Computed values

formula & space group & system & method & result \\
\hline
CoTiAs$_{2}$O$_{6}$ & I$\bar{4}$2d, No. 122 & - & r²SCAN+U & magnetic moment 0.00 μB per atom \\
RbFeF$_{4}$ & P4/mmm, No. 123 & transition: Néel & r²SCAN linear response & Weiss constant θ from linear-response J$_{ij}$ -506 K; linear-response magnon bandwidth W 59 meV; magnon velocity from linear response 24.5 km s⁻¹ \\
Sr$_{2}$HgF$_{6}$ & Immm, No. 71 & - & HSE & calculated smallest direct band-gap energy E$_{g}$,dir 5.05 eV \\
LaCe2I2Br5 & I4/mmm & - & HSE & calculated smallest direct band-gap energy E$_{g}$,dir 0.51 eV; mass per unit volume 5.46 g/cm^3 \\
CsCo$_{3}$O$_{6}$ & C2, No. 5 & - & r²SCAN+U & mass per unit volume 4.65 g/cm^3; E$_{compound}$ − E$_{competing}$ phases -7 meV/atom \\
Bi2AlS2Br5 & P-1 & - & r²SCAN+D4 & calculated smallest direct band-gap energy E$_{g}$,dir 2.80 eV \\
Na$_{2}$SiAs$_{2}$ & Ibam, No. 72 & - & r²SCAN & magnetic moment 0.00 μB per atom \\
LiMgFeF6 & Cmm2 & element: Li & r²SCAN+U & calculated E$_{g}$ of the Li-free host 0.91 eV \\
Ag$_{2}$PS$_{3}$ & P$\bar{3}$1m, No. 162 & - & HSE & calculated band-gap energy 2.17 eV \\
Ac3ThPSe5 & Pmn21 & - & r²SCAN+rVV10 & magnetic moment 0.00 μB per atom \\
Li13Pd3 & P4/m & - & r²SCAN & mass per unit volume 2.71 g/cm^3; E$_{compound}$ − E$_{competing}$ phases 9 meV/atom; crystal binding energy relative to isolated atoms 2.25 eV/atom; DOS(E$_{F}$) 0.29 per eV per atom \\
SmTlPb$_{2}$ & I4/mmm, No. 139 & - & r²SCAN & formation enthalpy -0.41 eV/atom \\
Pa$_{2}$Pt$_{5}$In$_{4}$ & R3m, No. 160 & - & r²SCAN & mass per unit volume 13.68 g/cm^3; E$_{compound}$ − E$_{competing}$ phases 57 meV/atom; crystal binding energy relative to isolated atoms 5.41 eV/atom; DOS(E$_{F}$) 0.84 per eV per atom \\
Na$_{2}$WTcO$_{6}$ & Fm$\bar{3}$m, No. 225 & - & r²SCAN+U & mean atomic volume 11.6 Å^3/atom \\
TcTe$_{2}$Cl$_{12}$ & R$\bar{3}$m, No. 166 & - & r²SCAN+rVV10 & maximum on-site magnetic moment 2.01 μ_B; saturation magnetic polarisation J$_{s}$ 0.00 T; energetic preference for ferromagnetism over the lowest-lying alternative ordering -2 meV per magnetic atom \\
ZrNi$_{4}$As$_{2}$ & P4$_{2}$/mnm, No. 136 & - & GGA-PBE & mean atomic volume 13.5 Å^3/atom \\